formula; symmetry; functional; min[E_CB2(k) − E_CB1(k)] for k near the CBM (HSE06, up to 5 eV) [eV]
zircon-type yttrium arsenate; I41/amd, no. 141; hybrid DFT (HSE06); 1.99
Ge1 La2 Mg1 O6; R-3, no. 148; hybrid DFT (HSE06); 0.02
calcium metatantalate (CaTa2O6); Pm-3, no. 200; hybrid DFT (HSE06); 0.00